Simulation summary

Formula  Symmetry  Case  Functional  M_tot(with vacancy) − M_tot(pristine) [μ_B]
K2TeS3  P2_1/c, monoclinic  neutral vacant S site (VS)  r²SCAN  0.00
FeIr5  Cmmm, orthorhombic  neutral vacant Fe site (VFe)  r²SCAN  3.13
MgZn4S5  P3m1, trigonal  neutral vacant S site (VS)  r²SCAN  0.00
Hf3SiC2  P63/mmc  neutral Si vacancy  r²SCAN  0.00
half-Heusler TiPdSn  F-43m  neutral Pd vacancy  r2SCAN+rVV10  0.00
kusachiite (Bi2CuO4)  -  neutral vacant O site (VO)  GGA-PBEsol  0.26
CuZn2GaTe4  I-42m, tetragonal  neutral vacant Zn site (VZn)  r2SCAN+rVV10  0.00
1T-ZrS2  P-3m1, trigonal  neutral vacant S site (VS)  r2SCAN+rVV10  0.00